Simulation summary

[WC] NbZr2MoB8 [Pmmm, #47]: density of states within about 0.4 eV of the Fermi energy = 0.294 states/eV per atom
[DFT-r2SCAN] NbWC2 [Pmm2]: ΔHf = -0.2 eV atom⁻¹